Calculated properties

ordered Hf₀.₅Zr₀.₅O₂ (P2₁, no. 4), neutral point defect Hfᵢ, 24 atoms per supercell, pure elements as reference; MACE-MPA-0+D3(BJ) (machine-learned potential); formation energy E_f: 4.1 eV
Al4PSbAs2 (I-4), neutral Sb-on-P antisite, 32-atom cell, from the pure elements; PBEsol; formation energy E_f: 1.1 eV
InBF₄ (Pnma, no. 62), neutral point defect V_F (site 2 of 3), 24 atoms per supercell, pure elements as reference; r2SCAN; formation energy E_f: 6.1 eV
tetragonal Fe₂As, neutral point defect V_Fe (12-fold site), As-rich limit, 24-atom supercell; PBE; formation energy E_f: 0.5 eV
rutile-type RuO₂, neutral point defect V_Ru, Ru-rich limit, 24-atom supercell; PET-MAD-S 1.6 (machine-learned potential); formation energy E_f: 4.0 eV
BiSI (Pnma), neutral S vacancy, 24-atom cell, from the pure elements; AM05 (remark: doubtful: it includes the strain energy of another functional's geometry); formation energy E_f: 1.2 eV
In₆N₅P (P3m1, no. 156), neutral point defect V_N (site 4 of 5), 36 atoms per supercell, pure elements as reference; PBEsol; formation energy E_f: 1.6 eV
tetragonal AuCsCl₃ perovskite (I4/mmm, no. 139), neutral point defect V_Cl (site 1 of 2), 30 atoms per supercell, pure elements as reference; SevenNet-0 (machine-learned potential); formation energy E_f: 1.0 eV
Ga₂NP (R3m, no. 160), neutral point defect Nᵢ, 28 atoms per supercell, pure elements as reference; PET-MAD-S 1.6 (machine-learned potential); formation energy E_f: 2.3 eV
calcite-type InBO₃, neutral point defect V_O, 40 atoms per supercell, pure elements as reference; PBEsol (remark: doubtful: it includes the strain energy of another functional's geometry); formation energy E_f: 5.6 eV
InZnScO₄ (R3m, no. 160), neutral point defect Znᵢ, 28 atoms per supercell, pure elements as reference; PET-OMat-S (machine-learned potential); formation energy E_f: 3.0 eV
AgAu7 (Fm-3m), neutral Au vacancy (next to 2 Ag and 10 Au), 32-atom cell, Ag-rich; r2SCAN; formation energy E_f: 0.5 eV